{"compound": "Mg₄Zn₃CdTe₈", "space_group": "C2", "method": "DFT-HSE06", "enthalpy of formation [eV atom⁻¹]": -0.81}
{"compound": "ScTiSnN", "space_group": "P3̄m1", "method": "RPA@r2SCAN", "enthalpy of formation [eV atom⁻¹]": -1.21}
{"compound": "wurtz-kesterite Ag₂ZnSiS₄", "method": "SCAN", "remark": "doubtful: it includes the strain energy of another functional's geometry", "enthalpy of formation [eV atom⁻¹]": -0.61}
{"compound": "NiAgMn₃", "space_group": "Cm", "method": "DFT-PBEsol", "enthalpy of formation [eV atom⁻¹]": 0.36}